Calculated properties

Calculations on C9H8N2O (P-1) with r²SCAN+rVV10 yield a formation enthalpy of -0.13 eV atom⁻¹. With r2SCAN, we obtain for SnCu2P2 (P-3m1) a formation enthalpy of -0.01 eV atom⁻¹. With r²SCAN+U, we obtain for WKF6 (P-1) a formation enthalpy of -2.95 eV atom⁻¹. In the lab, WKF6 (phase not stated) shows a formation enthalpy of -2224 kJ/mol (single crystal). Calculations on Sn7Pd12Y2 (P-3) with r2SCAN yield a formation enthalpy of -0.62 eV atom⁻¹. With r2SCAN, we obtain for Y3RuGa (Fmmm) a formation enthalpy of -0.46 eV atom⁻¹. With r2SCAN, we obtain for LaMgRu (C2/m) a formation enthalpy of -0.20 eV atom⁻¹. With r²SCAN+U, we obtain for UPb2KCl8 (P2/m) a formation enthalpy of -1.79 eV atom⁻¹. With r²SCAN+rVV10, we obtain for Y5Sb4S (Immm) a formation enthalpy of -1.56 eV atom⁻¹. With r2SCAN, we obtain for V4Mo3Ru (Pmmm) a formation enthalpy of -0.23 eV atom⁻¹. Calculations on Ga3Mn4Cr2N3 (C2/c) with r2SCAN yield a formation enthalpy of -0.46 eV atom⁻¹. Calculations on La3RuAl3Ge2 (P-62m) with r2SCAN yield a formation enthalpy of -0.77 eV atom⁻¹. With r²SCAN+U, we obtain for MnZn2O3 (Cc) a formation enthalpy of -1.78 eV atom⁻¹. Calculations on Pd7Cu2 (P-31m) with r2SCAN yield a formation enthalpy of -0.04 eV atom⁻¹. With r²SCAN+U, we obtain for VNbAcO6 (C2) a formation enthalpy of -3.15 eV atom⁻¹. Calculations on YSr2AsO6 (R-3) with r2SCAN yield a formation enthalpy of -2.85 eV atom⁻¹. Calculations on Sc2NiIrGa4 (Amm2) with r2SCAN yield a formation enthalpy of -0.74 eV atom⁻¹. With r2SCAN, we obtain for Ni8GeSi2 (Immm) a formation enthalpy of -0.36 eV atom⁻¹. With r²SCAN+rVV10, we obtain for BiSnInMg (P4mm) a formation enthalpy of -0.02 eV atom⁻¹. Calculations on C20H20MnN6O10 (P-1) with r²SCAN+rVV10 yield a formation enthalpy of -0.34 eV atom⁻¹. With r²SCAN+rVV10, we obtain for InBiTeS2 (P2_1/m) a formation enthalpy of -0.45 eV atom⁻¹. Calculations on Pb2Lu (I4/mmm) with r2SCAN yield a formation enthalpy of -0.18 eV atom⁻¹. Calculations on Pt6FeTa2 (C2/m) with r2SCAN yield a formation enthalpy of -0.59 eV atom⁻¹. With r2SCAN, we obtain for Au3BaKH6 (R3) a formation enthalpy of -0.26 eV atom⁻¹. Calculations on InCuSc (Pmma) with r2SCAN yield a formation enthalpy of -0.42 eV atom⁻¹.